transition-state theory on optB88-vdW//r2SCAN+rVV10 predicts that the reaction MoCl5 → MoCl4* + Cl* at a full inhibitor layer of bis(dimethylamino)dimethylsilane (bound by SiMe2(NMe2)2 + H* → SiC4H12N* + C2H7N; 1.7 per nm²) on a-HfO$_{2}$ with a surface OH coverage of 6.7 per nm² (1.19 nm² surface unit cell, gas-phase pressure of 10 Pa) (remark: not checked against measurements; a higher saddle may lie on the way; a surface atom is drawn up, over an unknown barrier; an unconfirmed saddle; one patch of a glass that a learned potential made; with estimated vibrations) has a log10 of the reverse rate constant in s⁻¹ (400 °C) of 0.5.
transition-state theory on r2SCAN+rVV10 gives the reaction MoO2Cl2 → MoOCl2* + O* at a full inhibitor layer of ethanol (bound by EtOH → C2H5O* + ½ H2; 5.7 per nm²), less one molecule per cell, on Ru(0001) (clean surface) (1.57 nm² surface unit cell, gas-phase pressure of 10 Pa) (remark: not checked against measurements; from a constrained structure, not a true saddle; the inhibitors move aside, over an unknown barrier; the rate leaves out the wait in a deeper state, so may be far too fast; the top may be a constrained point on the way into the layer; with estimated vibrations) a log10 of the reverse rate constant in s⁻¹ (400 °C) of -5.1 and a log10 of the reaction probability per collision (400 °C) of -0.7.
transition-state theory on optB88-vdW//r2SCAN+rVV10 gives the reaction C6H13S* + H2O → HexSH + OH* at a full inhibitor layer of hexanethiol (bound by HexSH → C6H13S* + ½ H2; 6.1 per nm²) on bare W(110) (1.48 nm² cell, gas at 10 Pa) (remark: r2SCAN+rVV10 missed its lab check on layers' densities and losses; a higher saddle may lie on the way; an unconfirmed saddle; the reference surface relaxed to a lower form; the saddle may be that of another motion; with estimated vibrations) a log10 of the reverse rate constant in s⁻¹ (250 °C) of 12.2 and a log10 of the reaction probability per collision (250 °C) of -19.0.
transition-state theory on rev-vdW-DF2//r2SCAN+rVV10 gives the reaction MoCl5 → MoCl4* + Cl* at a full inhibitor layer of hexafluoroacetylacetone (enol) (bound by Hhfac → C5HO2F6* + ½ H2; 2.8 per nm²) on bare TiN(100) surface (1.78 nm² surface unit cell, gas-phase pressure of 10 Pa) (remark: not checked against measurements; a product has no bond to the surface, and might desorb; an unconfirmed saddle; other bonds change too; with estimated vibrations) a log10 of the reverse rate constant in s⁻¹ (400 °C) of 1.4.
transition-state theory on ωB97M-V//r2SCAN+rVV10 gives the reaction HfCl4 → HfCl3* + Cl* on amorphous Al2O3 with 7.2 F per nm² (1.11 nm² cell, gas at 10 Pa) (remark: r2SCAN+rVV10 missed its lab check on sticking probabilities; an unconfirmed saddle; one patch of a glass that a learned potential made; the slab has a lower form; with estimated vibrations) a log10 of the reverse rate constant in s⁻¹ (250 °C) of 8.4.
transition-state theory on optB88-vdW//r2SCAN+rVV10 predicts that the reaction [C6H5N]H* + InMe3 → [C6H5N]InMe2* + CH4 (InMe3 = trimethylindium) at a full inhibitor layer of aniline (bound by aniline → C6H6N* + ½ H2; 2.6 per nm²) on Mo(110) (clean surface) (1.54 nm² surface unit cell, gas-phase pressure of 10 Pa) (remark: not checked against measurements; with estimated vibrations) has a log10 of the reverse rate constant in s⁻¹ (250 °C) of -3.0 and a log10 of the reaction probability per collision (250 °C) of -11.7.
transition-state theory on rev-vdW-DF2//r2SCAN+rVV10 gives the reaction [C2H3O2]* + HfCl4 → Cl* + [C2H3O2]HfCl3* at a full inhibitor layer of acetic acid (bound by AcOH + OH* → C2H3O2* + H2O; 5.7 per nm²) on native cobalt oxide, modelled as wurtzite CoO(0001) with 5.7 bridging OH/nm² (1.40 nm² surface unit cell, gas-phase pressure of 10 Pa) (remark: not checked against measurements; a higher saddle may lie on the way; an unconfirmed saddle; in the adsorbed product the ligand only bridges to the surface; this method nearly closes the oxide's gap; with estimated vibrations) a log10 of the reverse rate constant in s⁻¹ (250 °C) of 0.1.
transition-state theory on HSE06-D3(BJ)//r2SCAN+rVV10 predicts that the reaction SiMe(NMe2)3 → SiC7H21N3(H)* (in which the surface's O-H bond parts, with what it took from the surface in brackets; SiMe(NMe2)3 = tris(dimethylamino)(methyl)silane) on a-SiO$_{2}$ with a surface OH coverage of 4.1 per nm² (1.45 nm² surface unit cell, gas-phase pressure of 10 Pa) (remark: r2SCAN+rVV10 missed its lab check on sticking probabilities; one patch of a glass that a learned potential made; the reference surface relaxed to a lower form; the slab has a lower form) has a log10 of the reverse rate constant in s⁻¹ (250 °C) of 9.7.
transition-state theory on r2SCAN+rVV10 gives the reaction RuO4 → RuO4* (in which the surface's Si-N bond parts) on amorphous Si3N4 with 4.3 NH2 and 4.3 NH per nm² (1.16 nm² cell, gas at 10 Pa) (remark: this method missed its lab check on sticking probabilities; an unconfirmed saddle; its edge-sharing tetrahedra may be unusually reactive; its electronic state is in doubt; one patch of a glass that a learned potential made; the slab has a lower form; with estimated vibrations) a log10 of the reverse rate constant in s⁻¹ (250 °C) of -5.5.
transition-state theory on HSE06-D3(BJ)//r2SCAN+rVV10 predicts that the reaction O-H* + HfCl4 → O-HfCl3* + HCl at a full inhibitor layer of acetic acid (bound by AcOH + OH* → C2H3O2* + H2O; 3.4 per nm²), less one molecule per cell, on model native oxide of W: a-WO$_{3}$, 4.1 OH nm⁻² (1.46 nm² surface unit cell, gas-phase pressure of 10 Pa) (remark: not checked against measurements; one patch of a glass that a learned potential made; with estimated vibrations) has a log10 of the reverse rate constant in s⁻¹ (250 °C) of 12.3 and a log10 of the reaction probability per collision (250 °C) of -0.3.
transition-state theory on r2SCAN+rVV10 predicts that the reaction MoCl5 → MoCl4* + Cl* at a full inhibitor layer of acetylacetone (enol) (bound by Hacac → C5H7O2* + ½ H2; 2.7 per nm²) on Co(0001) (clean surface) (1.47 nm² surface unit cell, gas-phase pressure of 10 Pa) (remark: not checked against measurements; a product has no bond to the surface, and might desorb; each molecule is taken to wait as the bound ion; from a constrained structure, not a true saddle; the top may be a constrained point on the way into the layer; with estimated vibrations) has a log10 of the reverse rate constant in s⁻¹ (400 °C) of 10.3.
transition-state theory on r2SCAN+rVV10 gives the reaction RuO4 → RuO3* + O* at a full inhibitor layer of butanoic acid (bound by nPrCOOH → C4H7O2* + ½ H2; 6.1 per nm²), less one molecule per cell, on Cu(111) (clean surface) (1.48 nm² surface unit cell, gas-phase pressure of 10 Pa) (remark: not checked against measurements; from a constrained structure, not a true saddle; the inhibitors move aside, over an unknown barrier; the rate leaves out the wait in a deeper state, so may be far too fast; the top may be a constrained point on the way into the layer; with estimated vibrations) a log10 of the reverse rate constant in s⁻¹ (250 °C) of -8.8 and a log10 of the reaction probability per collision (250 °C) of 0.0.
transition-state theory on optB88-vdW//r2SCAN+rVV10 predicts that the reaction [C2H5O]* + HfCl4 → Cl* + [C2H5O]HfCl3* at a full inhibitor layer of ethanol (bound by EtOH + OH* → C2H5O* + H2O; 4.5 per nm²) on hydroxylated monoclinic ZrO2(-111), with 4.5 bridging OH per nm² (1.33 nm² cell, gas at 10 Pa) (remark: not checked against measurements; from a constrained structure, not a true saddle; in the adsorbed product the ligand only bridges to the surface; other bonds change too; with estimated vibrations) has a log10 of the reverse rate constant in s⁻¹ (250 °C) of -4.8.
transition-state theory on r2SCAN+rVV10 predicts that the reaction [C4H9S]* + MoCl5 → Cl* + [C4H9S]MoCl4 at a full inhibitor layer of butanethiol (bound by BuSH + OH* → C4H9S* + H2O; 2.7 per nm²), less one molecule per cell, on amorphous TiO2 with 4.1 OH per nm² (1.46 nm² cell, gas at 10 Pa) (remark: not checked against measurements; from a constrained structure, not a true saddle; in the adsorbed product the ligand only bridges to the surface; one patch of a glass that a learned potential made; the products lie above the transition state; with estimated vibrations) has a log10 of the reverse rate constant in s⁻¹ (400 °C) of 12.8.
transition-state theory on HSE06-D3(BJ)//r2SCAN+rVV10 gives the reaction O-H* + Ru(EtCp)(dmpd) → O-Ru(EtCp)* + Hdmpd (Ru(EtCp)(dmpd) = (2,4-dimethylpentadienyl)(ethylcyclopentadienyl)ruthenium) on OH-covered Cu$_{2}$O(100) (5.6 bridging OH per nm²), a model for native Cu oxide (1.43 nm² surface unit cell, gas-phase pressure of 10 Pa) (remark: r2SCAN+rVV10 missed its lab check on sticking probabilities; the saddle may be that of another motion) a log10 of the reverse rate constant in s⁻¹ (250 °C) of 9.2 and a log10 of the reaction probability per collision (250 °C) of -8.1.